amorphous HfO$_2$ film surface with an areal OH density of 6.7/nm², reaction C6H15Si* + H2O → C6H16OSi + H* at a full inhibitor layer of butyl(dimethylamino)dimethylsilane (bound by SiMe2(nBu)(NMe2) + H* → SiC6H15* + C2H7N; 2.5 per nm²), 1.19 nm² supercell / rev-vdW-DF2//r2SCAN+rVV10 (remark: r2SCAN+rVV10 missed its lab check on layers' densities and losses; one patch of a glass that a learned potential made; other bonds change too) / energy of the separated products relative to the separated reactants 0.88 eV / energy required to desorb the gaseous product 1.02 eV
bare W(110), pentakis(dimethylamido)tantalum adsorbed on a full inhibitor layer of butanethiol (bound by BuSH → C4H9S* + ½ H2; 6.1 per nm²), 1.48 nm² cell / optB88-vdW//r2SCAN+rVV10 (remark: not checked against measurements) / molecular ΔE$_{ads}$ (negative for binding) -0.75 eV
amorphous SiO$_2$ film surface with an areal OH density of 4.1/nm², reaction O-[C10H23Si]* + Ru(EtCp)2 → O-Ru(EtCp)* + [C10H23Si]EtCp (Ru(EtCp)2 = bis(ethylcyclopentadienyl)ruthenium) at a full inhibitor layer of (dimethylamino)dimethyl(octyl)silane (bound by SiMe2(nOct)(NMe2) + H* → SiC10H23* + C2H7N; 2.8 per nm²), less one molecule per cell,, 1.45 nm² surface unit cell, gas-phase pressure of 10 Pa / transition-state theory on rev-vdW-DF2//r2SCAN+rVV10 (remark: not checked against measurements; from a constrained structure, not a true saddle; one patch of a glass that a learned potential made; the final products' energy is unknown; the reference layer relaxed to a lower form; the slab has a lower form; with estimated vibrations) / log10 of the net rate per site in s⁻¹ at 150 °C, for this reaction in the absence of competing ones -60.9 / log10 of the net rate per site in s⁻¹ at 250 °C, for this reaction in the absence of competing ones -49.9 / log10 of the net rate per site in s⁻¹ at 350 °C, for this reaction in the absence of competing ones -42.4
bare Cu(111), tris(dimethylamino)silane adsorbed on a full inhibitor layer of aniline (bound by aniline → C6H6N* + ½ H2; 5.4 per nm²), less one molecule per cell,, 1.48 nm² cell / optB88-vdW//r2SCAN+rVV10 (remark: not checked against measurements) / molecular ΔE$_{ads}$ (negative for binding) -0.74 eV
Ru(0001) (clean surface), reaction Ru(tmm)(CO)3 → Ru(tmm)(CO)2* + CO* (Ru(tmm)(CO)3 = tricarbonyl(trimethylenemethane)ruthenium) at a full inhibitor layer of phenylphosphonic acid (bound by PhPO3H2 → PC6H6O3* + ½ H2; 1.9 per nm²), 1.57 nm² surface unit cell, gas-phase pressure of 10 Pa / transition-state theory on r2SCAN+rVV10 (remark: not checked against measurements; from a constrained structure, not a true saddle; the inhibitors move aside, over an unknown barrier; the top may be a constrained point on the way into the layer; with estimated vibrations) / log10(A / s⁻¹) for the reaction from the adsorbed state at 250 °C 12.8
bare TiN(100), reaction [C7H6O]* + Ru(tmm)(CO)3 → [C7H6O]Ru(tmm)(CO)2* + CO (Ru(tmm)(CO)3 = tricarbonyl(trimethylenemethane)ruthenium) at a full inhibitor layer of benzaldehyde (bound by benzaldehyde → benzaldehyde*; 2.2 per nm²), 1.78 nm² cell / rev-vdW-DF2//r2SCAN+rVV10 (remark: not checked against measurements; a higher saddle may lie on the way; an unconfirmed saddle; other bonds change too) / energy of the transition state with respect to the separated reactants 1.27 eV